DFT results

WCl5 + SiH2Cl2 → W(SiHCl2)Cl4 + HCl (silylation, gas phase)
functional: ωB97X-D3(BJ)
remark: an atom bridges the metal and another atom in the product
W–Si internuclear separation for the new bond in the first-listed product: 2.49 Å
W–Si Mayer bond order in the first product (new bond): 0.86
Hirshfeld stockholder charge on the first product's tungsten atom: 0.36 e